DFT results

Within r2SCAN+rVV10, amorphous Sb26Se52S22 (remark: a learned potential made the glass; this method failed its lab check; its conductivities tend to be low) is found to have a thermal conductivity (Allen-Feldman, 600 K) of 0.146 W m-1 K-1.
Within r2SCAN+rVV10, a-(Al2O3)0.85(Y2O3)0.15 (remark: a learned potential made the glass; this method failed its lab check; its conductivities tend to be low) is found to have a thermal conductivity (Allen-Feldman, 600 K) of 1.58 W m-1 K-1.
Within r2SCAN+rVV10, amorphous Sn42Si24Zr20In14 oxide (remark: a learned potential made the glass; this method failed its lab check; its conductivities tend to be low) is found to have a thermal conductivity (Allen-Feldman, 600 K) of 0.866 W m-1 K-1.
amorphous Hf79Zr15Ba6 oxide was studied in r2SCAN+rVV10 (remark: a learned potential made the glass; this method failed its lab check; its conductivities tend to be low), where its thermal conductivity (Allen-Feldman, 100 K) equals 0.401 W m-1 K-1, its thermal conductivity (Allen-Feldman, 150 K) equals 0.552 W m-1 K-1, its thermal conductivity (Allen-Feldman, 200 K) equals 0.668 W m-1 K-1, its thermal conductivity (Allen-Feldman, 250 K) equals 0.753 W m-1 K-1, its thermal conductivity (Allen-Feldman, 400 K) equals 0.889 W m-1 K-1 and its thermal conductivity (Allen-Feldman, 500 K) equals 0.931 W m-1 K-1.
Within r2SCAN+rVV10, a-(ZnO)0.79(SiO2)0.21 (remark: a learned potential made the glass; this method failed its lab check; its conductivities tend to be low) is found to have a thermal conductivity (Allen-Feldman, 100 K) of 0.421 W m-1 K-1, a thermal conductivity (Allen-Feldman, 150 K) of 0.528 W m-1 K-1, a thermal conductivity (Allen-Feldman, 200 K) of 0.596 W m-1 K-1, a thermal conductivity (Allen-Feldman, 250 K) of 0.642 W m-1 K-1, a thermal conductivity (Allen-Feldman, 400 K) of 0.715 W m-1 K-1 and a thermal conductivity (Allen-Feldman, 500 K) of 0.739 W m-1 K-1.
a-(B2O3)0.538(SiO2)0.462 was studied in r2SCAN+rVV10 (remark: a learned potential made the glass; this method failed its lab check; its conductivities tend to be low), where its thermal conductivity (Allen-Feldman, 600 K) equals 0.850 W m-1 K-1.
Within r2SCAN+rVV10, a-Sn5Ge38Se57 (remark: a learned potential made the glass; this method failed its lab check; its conductivities tend to be low) is found to have a thermal conductivity (Allen-Feldman, 100 K) of 0.161 W m-1 K-1, a thermal conductivity (Allen-Feldman, 150 K) of 0.172 W m-1 K-1, a thermal conductivity (Allen-Feldman, 200 K) of 0.177 W m-1 K-1, a thermal conductivity (Allen-Feldman, 250 K) of 0.179 W m-1 K-1, a thermal conductivity (Allen-Feldman, 400 K) of 0.182 W m-1 K-1 and a thermal conductivity (Allen-Feldman, 500 K) of 0.183 W m-1 K-1.
Within r2SCAN+rVV10, a-Ge15As21Te64 (remark: a learned potential made the glass; this method failed its lab check; its conductivities tend to be low) is found to have a thermal conductivity (Allen-Feldman, 600 K) of 0.131 W m-1 K-1.
a-Ge35Te29Se36 was studied in r2SCAN+rVV10 (remark: a learned potential made the glass; this method failed its lab check; its conductivities tend to be low), where its thermal conductivity (Allen-Feldman, 600 K) equals 0.144 W m-1 K-1.
a-B45N45H10 (at.%, ρ = 2.559 g/cm³) was studied in r2SCAN+rVV10 (remark: a learned potential made the glass; this method failed its lab check; its conductivities tend to be low), where its thermal conductivity (Allen-Feldman, 600 K) equals 2.50 W m-1 K-1.
a-Sb40S60 (at.%) was studied in r2SCAN+rVV10 (remark: a learned potential made the glass; this method failed its lab check; its conductivities tend to be low), where its thermal conductivity (Allen-Feldman, 600 K) equals 0.229 W m-1 K-1.
a-(SiO2)0.773(Y2O3)0.153(Al2O3)0.074 was studied in r2SCAN+rVV10 (remark: a learned potential made the glass; this method failed its lab check; its conductivities tend to be low), where its thermal conductivity (Allen-Feldman, 600 K) equals 0.924 W m-1 K-1.
a-As50Te40Se10 (at.%) was studied in r2SCAN+rVV10 (remark: a learned potential made the glass; this method failed its lab check; its conductivities tend to be low), where its thermal conductivity (Allen-Feldman, 600 K) equals 0.140 W m-1 K-1.
a-Al0.53Y0.47O0.83N0.447 was studied in r2SCAN+rVV10 (remark: a learned potential made the glass; this method failed its lab check; its conductivities tend to be low), where its thermal conductivity (Allen-Feldman, 600 K) equals 1.09 W m-1 K-1.
Within r2SCAN+rVV10, a-(SiO2)0.857(K2O)0.143 (remark: a learned potential made the glass; the cells have voids; this method failed its lab check; its conductivities tend to be low) is found to have a thermal conductivity (Allen-Feldman, 100 K) of 0.355 W m-1 K-1, a thermal conductivity (Allen-Feldman, 150 K) of 0.470 W m-1 K-1, a thermal conductivity (Allen-Feldman, 200 K) of 0.551 W m-1 K-1, a thermal conductivity (Allen-Feldman, 250 K) of 0.609 W m-1 K-1, a thermal conductivity (Allen-Feldman, 400 K) of 0.715 W m-1 K-1 and a thermal conductivity (Allen-Feldman, 500 K) of 0.754 W m-1 K-1.
Within r2SCAN+rVV10, a-In18Ge31Te10S41 (remark: a learned potential made the glass; this method failed its lab check; its conductivities tend to be low) is found to have a thermal conductivity (Allen-Feldman, 600 K) of 0.230 W m-1 K-1.
a-(SnO2)0.571(In2O3)0.2(Al2O3)0.179(Ga2O3)0.05 was studied in r2SCAN+rVV10 (remark: a learned potential made the glass; this method failed its lab check; its conductivities tend to be low), where its thermal conductivity (Allen-Feldman, 100 K) equals 0.411 W m-1 K-1, its thermal conductivity (Allen-Feldman, 150 K) equals 0.562 W m-1 K-1, its thermal conductivity (Allen-Feldman, 200 K) equals 0.672 W m-1 K-1, its thermal conductivity (Allen-Feldman, 250 K) equals 0.752 W m-1 K-1, its thermal conductivity (Allen-Feldman, 400 K) equals 0.880 W m-1 K-1 and its thermal conductivity (Allen-Feldman, 500 K) equals 0.919 W m-1 K-1.
Within r2SCAN+rVV10, a-(In2O3)0.4(Ga2O3)0.267(SnO2)0.333 (remark: a learned potential made the glass; this method failed its lab check; its conductivities tend to be low) is found to have a thermal conductivity (Allen-Feldman, 100 K) of 0.442 W m-1 K-1, a thermal conductivity (Allen-Feldman, 150 K) of 0.583 W m-1 K-1, a thermal conductivity (Allen-Feldman, 200 K) of 0.680 W m-1 K-1, a thermal conductivity (Allen-Feldman, 250 K) of 0.748 W m-1 K-1, a thermal conductivity (Allen-Feldman, 400 K) of 0.852 W m-1 K-1 and a thermal conductivity (Allen-Feldman, 500 K) of 0.884 W m-1 K-1.
Within r2SCAN+rVV10, a-Ge5Si15Te45S35 (remark: a learned potential made the glass; the alloy has partly unmixed; this method failed its lab check; its conductivities tend to be low) is found to have a thermal conductivity (Allen-Feldman, 100 K) of 0.114 W m-1 K-1, a thermal conductivity (Allen-Feldman, 150 K) of 0.122 W m-1 K-1, a thermal conductivity (Allen-Feldman, 200 K) of 0.126 W m-1 K-1, a thermal conductivity (Allen-Feldman, 250 K) of 0.128 W m-1 K-1, a thermal conductivity (Allen-Feldman, 400 K) of 0.131 W m-1 K-1 and a thermal conductivity (Allen-Feldman, 500 K) of 0.132 W m-1 K-1.
a-(Ta2O5)0.495(La2O3)0.162(Nb2O5)0.144(HfO2)0.198 was studied in r2SCAN+rVV10 (remark: a learned potential made the glass; this method failed its lab check; its conductivities tend to be low), where its thermal conductivity (Allen-Feldman, 100 K) equals 0.359 W m-1 K-1, its thermal conductivity (Allen-Feldman, 150 K) equals 0.480 W m-1 K-1, its thermal conductivity (Allen-Feldman, 200 K) equals 0.568 W m-1 K-1, its thermal conductivity (Allen-Feldman, 250 K) equals 0.633 W m-1 K-1, its thermal conductivity (Allen-Feldman, 400 K) equals 0.743 W m-1 K-1 and its thermal conductivity (Allen-Feldman, 500 K) equals 0.779 W m-1 K-1.
Within r2SCAN+rVV10, amorphous Ge40Te45Se15 (remark: a learned potential made the glass; this method failed its lab check; its conductivities tend to be low) is found to have a thermal conductivity (Allen-Feldman, 600 K) of 0.149 W m-1 K-1.
Within r2SCAN+rVV10, a-C74H26 (at.%, ρ = 1.792 g/cm³) (remark: a learned potential made the glass; this method failed its lab check; its conductivities tend to be low) is found to have a thermal conductivity (Allen-Feldman, 100 K) of 0.343 W m-1 K-1, a thermal conductivity (Allen-Feldman, 150 K) of 0.563 W m-1 K-1, a thermal conductivity (Allen-Feldman, 200 K) of 0.763 W m-1 K-1, a thermal conductivity (Allen-Feldman, 250 K) of 0.935 W m-1 K-1, a thermal conductivity (Allen-Feldman, 400 K) of 1.30 W m-1 K-1 and a thermal conductivity (Allen-Feldman, 500 K) of 1.44 W m-1 K-1.
a-(ZnO)0.625(SnO2)0.333(Al2O3)0.042 was studied in r2SCAN+rVV10 (remark: a learned potential made the glass; this method failed its lab check; its conductivities tend to be low), where its thermal conductivity (Allen-Feldman, 100 K) equals 0.451 W m-1 K-1, its thermal conductivity (Allen-Feldman, 150 K) equals 0.589 W m-1 K-1, its thermal conductivity (Allen-Feldman, 200 K) equals 0.683 W m-1 K-1, its thermal conductivity (Allen-Feldman, 250 K) equals 0.747 W m-1 K-1, its thermal conductivity (Allen-Feldman, 400 K) equals 0.845 W m-1 K-1 and its thermal conductivity (Allen-Feldman, 500 K) equals 0.874 W m-1 K-1.
Within r2SCAN+rVV10, melt-quenched amorphous Hf₀.₆₃Ti₀.₂₇Ta₀.₁O₂.₀₅ (remark: a learned potential made the glass; this method failed its lab check; its conductivities tend to be low) is found to have a thermal conductivity (Allen-Feldman, 600 K) of 1.02 W m-1 K-1.
a-(Al2O3)0.274(TiO2)0.459(HfO2)0.268 was studied in r2SCAN+rVV10 (remark: a learned potential made the glass; this method failed its lab check; its conductivities tend to be low), where its thermal conductivity (Allen-Feldman, 600 K) equals 1.36 W m-1 K-1.
Within r2SCAN+rVV10, a-Si93H7 (at.%, ρ = 2.303 g/cm³) (remark: a learned potential made the glass; this method failed its lab check; its conductivities tend to be low) is found to have a thermal conductivity (Allen-Feldman, 100 K) of 0.437 W m-1 K-1, a thermal conductivity (Allen-Feldman, 150 K) of 0.571 W m-1 K-1, a thermal conductivity (Allen-Feldman, 200 K) of 0.647 W m-1 K-1, a thermal conductivity (Allen-Feldman, 250 K) of 0.693 W m-1 K-1, a thermal conductivity (Allen-Feldman, 400 K) of 0.753 W m-1 K-1 and a thermal conductivity (Allen-Feldman, 500 K) of 0.768 W m-1 K-1.
Within r2SCAN+rVV10, melt-quenched amorphous Ga₀.₄₈In₀.₂₈Sn₀.₂₄Ox (remark: a learned potential made the glass; this method failed its lab check; its conductivities tend to be low) is found to have a thermal conductivity (Allen-Feldman, 600 K) of 0.959 W m-1 K-1.
a-(HfO2)0.682(Ta2O5)0.176(SiO2)0.141 was studied in r2SCAN+rVV10 (remark: a learned potential made the glass; this method failed its lab check; its conductivities tend to be low), where its thermal conductivity (Allen-Feldman, 100 K) equals 0.355 W m-1 K-1, its thermal conductivity (Allen-Feldman, 150 K) equals 0.481 W m-1 K-1, its thermal conductivity (Allen-Feldman, 200 K) equals 0.576 W m-1 K-1, its thermal conductivity (Allen-Feldman, 250 K) equals 0.648 W m-1 K-1, its thermal conductivity (Allen-Feldman, 400 K) equals 0.771 W m-1 K-1 and its thermal conductivity (Allen-Feldman, 500 K) equals 0.812 W m-1 K-1.
amorphous Zn53In22Ga16Sn9 oxide was studied in r2SCAN+rVV10 (remark: a learned potential made the glass; this method failed its lab check; its conductivities tend to be low), where its thermal conductivity (Allen-Feldman, 100 K) equals 0.449 W m-1 K-1, its thermal conductivity (Allen-Feldman, 150 K) equals 0.583 W m-1 K-1, its thermal conductivity (Allen-Feldman, 200 K) equals 0.673 W m-1 K-1, its thermal conductivity (Allen-Feldman, 250 K) equals 0.734 W m-1 K-1, its thermal conductivity (Allen-Feldman, 400 K) equals 0.826 W m-1 K-1 and its thermal conductivity (Allen-Feldman, 500 K) equals 0.853 W m-1 K-1.
Within r2SCAN+rVV10, a-Si48B27N25 (at.%, ρ = 2.576 g/cm³) (remark: a learned potential made the glass; this method failed its lab check; its conductivities tend to be low) is found to have a thermal conductivity (Allen-Feldman, 100 K) of 0.439 W m-1 K-1, a thermal conductivity (Allen-Feldman, 150 K) of 0.638 W m-1 K-1, a thermal conductivity (Allen-Feldman, 200 K) of 0.770 W m-1 K-1, a thermal conductivity (Allen-Feldman, 250 K) of 0.856 W m-1 K-1, a thermal conductivity (Allen-Feldman, 400 K) of 0.985 W m-1 K-1 and a thermal conductivity (Allen-Feldman, 500 K) of 1.02 W m-1 K-1.
a-P11Se89 was studied in r2SCAN+rVV10 (remark: a learned potential made the glass; this method failed its lab check; its conductivities tend to be low), where its thermal conductivity (Allen-Feldman, 100 K) equals 0.126 W m-1 K-1, its thermal conductivity (Allen-Feldman, 150 K) equals 0.132 W m-1 K-1, its thermal conductivity (Allen-Feldman, 200 K) equals 0.134 W m-1 K-1, its thermal conductivity (Allen-Feldman, 250 K) equals 0.135 W m-1 K-1, its thermal conductivity (Allen-Feldman, 400 K) equals 0.137 W m-1 K-1 and its thermal conductivity (Allen-Feldman, 500 K) equals 0.137 W m-1 K-1.
a-(Ta2O5)0.527(ZrO2)0.473 was studied in r2SCAN+rVV10 (remark: a learned potential made the glass; this method failed its lab check; its conductivities tend to be low), where its thermal conductivity (Allen-Feldman, 100 K) equals 0.383 W m-1 K-1, its thermal conductivity (Allen-Feldman, 150 K) equals 0.521 W m-1 K-1, its thermal conductivity (Allen-Feldman, 200 K) equals 0.623 W m-1 K-1, its thermal conductivity (Allen-Feldman, 250 K) equals 0.697 W m-1 K-1, its thermal conductivity (Allen-Feldman, 400 K) equals 0.822 W m-1 K-1 and its thermal conductivity (Allen-Feldman, 500 K) equals 0.864 W m-1 K-1.